We ran PBE on NbHfN2 (#123) and found that its volume is 11.4 Å³/atom.
When SnInCu (#38) is calculated with r2SCAN, the volume is 20.7 Å³/atom.